DFT results

Crystal, Symmetry, System, Method, Remark, Result
GaNiTa, Cmcm, -, LDA, -, density of electronic states g(E) within roughly 0.2 eV on either side of the Fermi level 0.440 states/eV per atom
AlCu2AuMg4, C2/m, under +1.5% shear between [100] and [010], HSE06, -, density of electronic states g(E) within roughly 0.2 eV on either side of the Fermi level 0.214 states/eV per atom
Pb5Ge2Sn3, Imm2, "biaxial ε∥ = +2%, (010) plane", PBEsol, -, density of electronic states g(E) within roughly 0.2 eV on either side of the Fermi level 0.240 states/eV per atom; total energy per atom referenced to zero strain 4.877 meV/atom; average of the two in-plane principal stresses (tension taken as positive) 1.004 GPa
HgIn2Te2, P2_1/m, -, r2SCAN, doubtful: this method may have relaxed the cell to another structure than the given one, density of electronic states g(E) within roughly 0.2 eV on either side of the Fermi level 0.353 states/eV per atom
SrCuO2, Cmcm, +2.25% shear strain between [001] and [100], LDA, -, density of electronic states g(E) within roughly 0.2 eV on either side of the Fermi level 0.170 states/eV per atom
PdTa3, Cmmm, under 8 GPa, MN12-L, -, density of electronic states g(E) within roughly 0.2 eV on either side of the Fermi level 0.877 states/eV per atom; mean magnitude of the group velocity on the Fermi surface 4.319 10⁵ m/s
PbHf5, Cmmm, -, PBEsol, -, density of electronic states g(E) within roughly 0.2 eV on either side of the Fermi level 0.906 states/eV per atom
MnSi2, Fm-3m, -, r2SCAN, -, density of electronic states g(E) within roughly 0.2 eV on either side of the Fermi level 0.452 states/eV per atom; mean magnitude of the group velocity on the Fermi surface 6.057 10⁵ m/s; electron spin polarization in an energy window around EF -36.91 %; max. atomic spin moment ms 2.143 μB
Co7Au2, P-31m, on the lattice of Pd7Au2, HSE06, -, density of electronic states g(E) within roughly 0.2 eV on either side of the Fermi level 0.238 states/eV per atom; electron spin polarization in an energy window around EF -7.42 %; max. atomic spin moment ms 2.392 μB
Al4CuRu, C2/m, -, r2SCAN, -, density of electronic states g(E) within roughly 0.2 eV on either side of the Fermi level 0.205 states/eV per atom
TiNbLaKO6, F-43m, -, HSE06, -, density of electronic states g(E) within roughly 0.2 eV on either side of the Fermi level 0.180 states/eV per atom
Pb4Au2La3, C2/m, -, HSEsol, -, density of electronic states g(E) within roughly 0.2 eV on either side of the Fermi level 0.386 states/eV per atom
SnAu6Rb2Ge, R3m, -, LDA, -, density of electronic states g(E) within roughly 0.2 eV on either side of the Fermi level 0.160 states/eV per atom
Ru6MoCr, P-6m2, uniaxial strain ∥ [11-20]: +3%, HSE06, doubtful: the cell may not be fully relaxed, density of electronic states g(E) within roughly 0.2 eV on either side of the Fermi level 0.806 states/eV per atom
Ag4Cu3, I4/mmm, -, r2SCAN, -, density of electronic states g(E) within roughly 0.2 eV on either side of the Fermi level 0.279 states/eV per atom
Pd5Si, C2/m, -, r2SCAN, -, density of electronic states g(E) within roughly 0.2 eV on either side of the Fermi level 0.552 states/eV per atom